Computed values

## monoclinic C₂H₆Mg in P2₁/c, lattice fixed to that of C₂H₆Zn
r²SCAN+D3(BJ) results
mean distance to the nearest neighbour: 1.211 Å
mean distance from the Mg site to its 2 nearest neighbours: 2.143 Å

## tetragonal Bi₂AsSeCl in I4̄m2, under 0.5 GPa
LDA results
density of states within about 0.2 eV of the Fermi level: 0.133 states/eV per atom

## orthorhombic Ca₄TeSF₄ in Cmmm, +1.2% uniaxial deformation along [010]
GGA-PBEsol results
volume: 17.9 Å³/atom

## orthorhombic Co₅PtMo₂ in Amm2
r²SCAN results
reflectance at 589 nm: 68.33 %
refractive index at 193 nm: 1.069

## hexagonal PtTaSi in P6̄2m
GGA-PBEsol results
remark: without LO-TO splitting
highest zone-center phonon: 422 cm-1

## trigonal Fe₂Si in P3̄m1, -0.5% equibiaxial strain in (0001)
r²SCAN results
computed band gap: 0.00 eV

## CrMoC2 in P-6m2
LDA results
formation energy: -0.10 eV/atom

## monoclinic HfSn₂F₈ in C2/m, under biaxial strain of +1.5% in the (001) plane, other dimensions fixed
rev-vdW-DF2 results
computed smallest direct gap: 4.131 eV

## monoclinic C₁₈H₁₉I₂FeN₆O₃S₂ in Cc
rVV10 results
remark: doubtful: the run may have ended in a false, metastable or unconverged electronic or spin state
largest spin moment on one atom: 3.643 μB

## hexagonal Co₃NbB₂ in P6/mmm
PBEsol+DMFT results
largest lasting moment of a d shell in the paramagnet: 0.100 μB
largest instantaneous moment of a d shell: 1.711 μB
mass enhancement of the quasiparticles: 1.257

## tetragonal ZrPb₂O₂Se₂ in I4/mmm
mBJ results
electron effective mass: 0.37 m_e

## TiCrPd4 in C2/m
r²SCAN results
remark: not the ground state; doubtful; without LO-TO splitting
highest zone-center phonon: 243 cm-1